Calculated properties

formula & case & method & remark & result \\
\hline
aqueous Ge-O scission with OH⁻ as the etching species (GeCl(OH)2-OGeH3 cluster for GeO2) & 3 further explicit waters, etchant at 1 mol/L, associative path & ωB97M-V/C-PCM//B3LYP-D4 & this method missed its lab check; the change with temperature is unreliable & log10 of the Eyring rate constant per bond (s⁻¹) at 80 °C and 1 M etchant 3.3 \\
oxidative attack of HO2⁻ on the Ge–H bond of the germanium model cluster GeH(GeH3)2-H in water & 1 further explicit water, etchant at 1 mol/L, one-step oxidation & r2SCAN-D4/SMD//B3LYP-D4 & this method missed its lab check; the change with temperature is unreliable; with so few waters the separated reactants lie too high, so the etchant seems too reactive; ωB97M-V's barriers for Ge and SiGe are far above those from measured etch rates & log10 of the Eyring rate constant per bond (s⁻¹) at 80 °C and 1 M etchant 0.0 \\
Ge–F bond cleavage in Ge(OH)3-F by H2O in aqueous solution & 3 further explicit waters, in pure water, associative path & DLPNO-CCSD(T)/CBS//B3LYP-D4 plus ωB97M-V/SMD solvation & this method missed its lab check; the change with temperature is unreliable & per-bond log10 TST rate (rate in s⁻¹) in water alone at T = 80 °C 4.2; per-bond log10 TST rate (rate in s⁻¹) in water alone at T = 160 °C 4.2 \\
aqueous SiH2(OH)-Ge(GeH3)3 + F⁻ reaction (Si–Ge cleavage, SiGe cluster model) & 3 further explicit waters, etchant at 1 mol/L, associative path & PBE0-D3(BJ)/SMD//B3LYP-D4 & this method missed its lab check; the change with temperature is unreliable; ωB97M-V's barriers for Ge and SiGe are far above those from measured etch rates & log10 of the Eyring rate constant per bond (s⁻¹) at 80 °C and 1 M etchant 3.5 \\
breaking of the Si–C bond in Si(OH)2F-CH2SiH3 (model cluster for SiC or SiCO) by aqueous HF & 3 further explicit waters, etchant at 1 mol/L, direct path with no adduct & r2SCAN-D4/SMD//B3LYP-D4 & this method missed its lab check; the change with temperature is unreliable & log10 of the Eyring rate constant per bond (s⁻¹) at 80 °C and 1 M etchant -9.1 \\
the aqueous oxidation of the Si-Si bond of Si(OH)2F-SiH3 (a cluster model of silicon) by H2O2 & 3 further explicit waters, etchant at 1 mol/L, multistep oxidation & r2SCAN-D4/SMD//B3LYP-D4 & this method missed its lab check; the change with temperature is unreliable & log10 of the Eyring rate constant per bond (s⁻¹) at 80 °C and 1 M etchant 5.4 \\
aqueous Si(OH)3-CH2SiH3 + H3O⁺ acid hydrolysis reaction (Si–C cleavage, cluster model of SiC or SiCO) & 2 further explicit waters, etchant at 1 mol/L, dissociative path & DLPNO-CCSD(T)/CBS//B3LYP-D4 plus ωB97M-V/SMD solvation & this method missed its lab check; the change with temperature is unreliable; probably too high, as the hydronium must stay beside the bond & log10 of the Eyring rate constant per bond (s⁻¹) at 80 °C and 1 M etchant -11.6; log10 of the Eyring rate constant per bond (s⁻¹) at 160 °C and 1 M etchant -8.7 \\
attack of H3PO4(aq) that breaks the Si–N bond of Si(OH)3-NH2 (a cluster representing silicon nitride) & 1 further explicit water, etchant at 1 mol/L, associative path & LC-ωPBE-D3(BJ)/SMD//B3LYP-D4 & this method missed its lab check; the change with temperature is unreliable; ωB97M-V's Si-N barriers are far below those from measured etch rates & log10 of the Eyring rate constant per bond (s⁻¹) at 80 °C and 1 M etchant 8.6; log10 of the Eyring rate constant per bond (s⁻¹) at 160 °C and 1 M etchant 9.6 \\
H3PO4-promoted aqueous-phase hydrolysis of the Si-O linkage in the Si(OSiH3)2(OCH3)-OSiH3 cluster representing SiO2 & 3 further explicit waters, etchant at 1 mol/L, associative path & r2SCAN-D4/SMD//B3LYP-D4 & this method missed its lab check; the change with temperature is unreliable & log10 of the Eyring rate constant per bond (s⁻¹) at 80 °C and 1 M etchant -3.5; log10 of the Eyring rate constant per bond (s⁻¹) at 160 °C and 1 M etchant -2.6 \\
aqueous cleavage of the Si-H bond of Si(SiH3)3-H (a cluster model of silicon) by acid hydrolysis with H3O⁺ & 3 further explicit waters, etchant at 1 mol/L, direct path with no adduct & LC-ωPBE-D3(BJ)/SMD//B3LYP-D4 & this method missed its lab check; the change with temperature is unreliable; probably too high, as the hydronium must stay beside the bond & log10 of the Eyring rate constant per bond (s⁻¹) at 80 °C and 1 M etchant -8.7; log10 of the Eyring rate constant per bond (s⁻¹) at 160 °C and 1 M etchant -6.3 \\
aqueous Sc-N scission with HF2⁻ as the etching species (Sc(OH)2(H2O)-NHSc(OH)2(H2O) cluster for ScN) & 3 further explicit waters, etchant at 1 mol/L, a path on which the metal first binds the new group & ωB97M-V/C-PCM//B3LYP-D4 & this method missed its lab check; the change with temperature is unreliable; the metal has fewer neighbors than in many solids, so may react far more easily than its film; the metal may hold too few waters; ωB97M-V's barriers on metals are below measured ones; forms with a further bridge, which can be much lower, were left out & log10 of the Eyring rate constant per bond (s⁻¹) at 80 °C and 1 M etchant 4.5 \\
tin silicate model compound Si(OH)3-OSn(OH)3 undergoing H3PO4-facilitated Si–O hydrolysis in water & 3 further explicit waters, etchant at 1 mol/L, associative path & r2SCAN-D4/SMD//B3LYP-D4 & this method missed its lab check; the change with temperature is unreliable; the metal has fewer neighbors than in many solids, so may react far more easily than its film; the metal may hold too few waters; forms with a further bridge, which can be much lower, were left out & log10 of the Eyring rate constant per bond (s⁻¹) at 80 °C and 1 M etchant 3.1; log10 of the Eyring rate constant per bond (s⁻¹) at 160 °C and 1 M etchant 4.8 \\
hydrolysis of the Ge–Si bond in the SiGe cluster model GeH3-SiH3 by H2O in aqueous solution & 3 further explicit waters, in pure water, direct path with no adduct & ωB97M-V/C-PCM//B3LYP-D4 & this method missed its lab check; the change with temperature is unreliable; ωB97M-V's barriers for Ge and SiGe are far above those from measured etch rates & per-bond log10 TST rate (rate in s⁻¹) in water alone at T = 80 °C -19.3; per-bond log10 TST rate (rate in s⁻¹) in water alone at T = 160 °C -14.6 \\
reaction of HF2⁻(aq) with the low-k SiOCH model cluster SiF3-CH3 that cleaves the Si–C bond & no further explicit waters, etchant at 1 mol/L, associative path & PBE0-D3(BJ)/SMD//B3LYP-D4 & this method missed its lab check; the change with temperature is unreliable; with so few waters the separated reactants lie too high, so the etchant seems too reactive & log10 of the Eyring rate constant per bond (s⁻¹) at 80 °C and 1 M etchant -4.5 \\
aqueous cleavage of the Ge-O bond of Ge(OH)3-OSiH3 (a cluster model of SiGe's oxide) by NH2OH (by its O) & 3 further explicit waters, etchant at 1 mol/L, associative path & r2SCAN-D4/SMD//B3LYP-D4 & this method missed its lab check; the change with temperature is unreliable & log10 of the Eyring rate constant per bond (s⁻¹) at 80 °C and 1 M etchant 4.0 \\
splitting of Si(OSiH3)3-OH (model cluster for SiO2) at its Si–O bond by aqueous HF with two etchant molecules taking part & 3 further explicit waters, etchant at 1 mol/L, its parts already together, associative path & LC-ωPBE-D3(BJ)/SMD//B3LYP-D4 & this method missed its lab check; the change with temperature is unreliable & decadic logarithm of the Eyring–Polanyi rate per bond in s⁻¹ at 80 °C with the pre-formed etchant complex at 1 mol dm⁻³ 0.5 \\